[HSE06 on r2SCAN geometries] amorphous phase of In-Ga-Zn-O with 2:3:1 cation stoichiometry, In atom (bonded to 5 O; 3.85 Å from the defect) at an O vacancy (charge +2; the missing O was bonded to 1 In, 2 Ga and 1 Zn; nearest metals In at 2.0 Å, Ga at 2.0 Å, Zn at 2.2 Å, Ga at 2.4 Å and Ga at 3.4 Å) (remark: such values missed their lab check, which had only other elements; a learned potential made the glass; includes a lasting rearrangement of the glass): indium-115 quadrupolar coupling C_Q = 232 MHz
[LAK on r2SCAN geometries] amorphous In-Ga-O with In:Ga = 1:1, In atom (bonded to 5 O; 3.72 Å from the defect) at an O vacancy holding one H (charge -1; as H on metal; the missing O was bonded to 2 In and 1 Ga; nearest metals Ga at 1.9 Å, In at 2.3 Å, In at 2.5 Å, In at 3.6 Å and Ga at 3.7 Å) (remark: such values missed their lab check, which had only other elements; a learned potential made the glass; it may ionize in a larger cell; metals trap two of the electrons, and in HSE06 such forms are almost never as stable as charge +1; the sign means little, as η is near 1): indium-115 quadrupolar coupling C_Q = 144 MHz
[LAK on r2SCAN geometries] amorphous phase of In-Ga-Zn-O with 10:1:1 cation stoichiometry, In atom (bonded to 5 O; 3.77 Å from the defect) at interstitial H (charge +1; as a hydroxyl; nearest metals In at 2.6 Å, Ga at 2.7 Å, In at 2.7 Å, In at 3.3 Å and In at 3.4 Å) (remark: such values missed their lab check, which had only other elements; a learned potential made the glass; includes a lasting rearrangement of the glass): indium-115 quadrupolar coupling C_Q = 213 MHz
[r²SCAN] amorphous In-Zn-O with In:Zn = 5:1, In atom (bonded to 5 O at 2.11 to 2.20 Å), sample 3, generated by quenching, no defect introduced (remark: such values missed their lab check, which had only other elements; a learned potential made the glass): indium-115 quadrupolar coupling C_Q = 144 MHz, quadrupolar asymmetry parameter ηQ = 0.81
[HSE06 on r2SCAN geometries] amorphous In-Zn-O with In:Zn = 2:1, In atom (bonded to 5 O; 3.01 Å from the defect) at an O vacancy (charge 0; the missing O was bonded to 3 In; nearest metals In at 1.7 Å, In at 2.3 Å, In at 2.5 Å, In at 3.0 Å and In at 3.2 Å) (remark: such values missed their lab check, which had only other elements; a learned potential made the glass; the structure isn't a minimum in HSE06): indium-115 quadrupolar coupling C_Q = 123 MHz
[r²SCAN] amorphous In-Ga-O with In:Ga = 1:2, In atom (bonded to 6 O at 2.01 to 2.59 Å), sample 3, generated by quenching, no defect introduced (remark: such values missed their lab check, which had only other elements; a learned potential made the glass; the sign means little, as η is near 1): indium-115 quadrupolar coupling C_Q = -231 MHz, quadrupolar asymmetry parameter ηQ = 0.99
[HSE06 on r2SCAN geometries] amorphous phase of In-Ga-Zn-O with 3:1:1 cation stoichiometry, In atom (bonded to 5 O; to 4 O without the defect; 3.85 Å from the defect) at interstitial H (charge -1; as a hydroxyl; nearest metals Ga at 2.5 Å, In at 2.6 Å, In at 2.6 Å, Ga at 2.6 Å and In at 3.1 Å) (remark: such values missed their lab check, which had only other elements; a learned potential made the glass; metals trap two of the electrons, and in HSE06 such forms are almost never as stable as charge +1): indium-115 quadrupolar coupling C_Q = -136 MHz
[HSE06 on r2SCAN geometries] amorphous In-Ga-O with In:Ga = 2:1, In atom (bonded to 5 O; 3.64 Å from the defect) at interstitial H (charge -1; as a hydroxyl; nearest metals Ga at 2.4 Å, In at 2.5 Å, In at 2.6 Å, In at 2.6 Å and In at 2.9 Å) (remark: such values missed their lab check, which had only other elements; a learned potential made the glass; it may ionize in a larger cell; metals trap two of the electrons, and in HSE06 such forms are almost never as stable as charge +1): indium-115 quadrupolar coupling C_Q = 240 MHz
[LAK on r2SCAN geometries] amorphous phase of In-Ga-Zn-O with 4:1:1 cation stoichiometry, In atom (bonded to 6 O; 3.72 Å from the defect) at an O vacancy with one H 3.6 Å away (charge -1; as H on metal; the missing O was bonded to 2 In, 1 Ga and 1 Zn; the metals nearest to the vacant site are Zn at 1.8 Å, In at 1.8 Å, Zn at 2.5 Å, In at 2.7 Å and In at 3.5 Å) (remark: such values missed their lab check, which had only other elements; a learned potential made the glass; it may ionize in a larger cell; metals trap two of the electrons, and in HSE06 such forms are almost never as stable as charge +1): indium-115 quadrupolar coupling C_Q = 157 MHz
[LAK on r2SCAN geometries] amorphous In-Ga-O with In:Ga = 3:1, In atom (neighbours O at 2.19, 2.21, 2.21, 2.22 and 2.23 Å; H at 1.78 Å; nearest metal In at 3.11 Å; 1.78 Å from the defect) at an O vacancy with one H 3.6 Å away (charge -1; as H on metal; the missing O was bonded to 3 In and 1 Ga; the metals nearest to the vacant site are Ga at 1.3 Å, In at 1.7 Å, In at 2.6 Å, In at 2.6 Å and In at 3.7 Å) (remark: such values missed their lab check, which had only other elements; a learned potential made the glass; metals trap two of the electrons, and in HSE06 such forms are almost never as stable as charge +1): indium-115 quadrupolar coupling C_Q = -265 MHz, quadrupolar asymmetry parameter ηQ = 0.34
[LAK on r2SCAN geometries] amorphous phase of In-Ga-Zn-O with 3:2:1 cation stoichiometry, In atom (bonded to 6 O; 3.71 Å from the defect) at interstitial H (charge -1; as H on metal; nearest metals In at 1.8 Å, In at 1.9 Å, Ga at 2.9 Å, Ga at 3.0 Å and Ga at 3.1 Å) (remark: such values missed their lab check, which had only other elements; a learned potential made the glass; usually not the lowest form at this charge; includes a lasting rearrangement of the glass): indium-115 quadrupolar coupling C_Q = -229 MHz
[HSE06 on r2SCAN geometries] amorphous In2O3, In atom (bonded to 5 O; 2.98 Å from the defect) at interstitial H (charge -1; as a hydroxyl; nearest metals In at 2.6 Å, In at 2.7 Å, In at 2.8 Å, In at 2.8 Å and In at 2.9 Å) (remark: such values missed their lab check, which had only other elements; a learned potential made the glass; metals trap two of the electrons, and in HSE06 such forms are almost never as stable as charge +1; includes a lasting rearrangement of the glass): indium-115 quadrupolar coupling C_Q = -156 MHz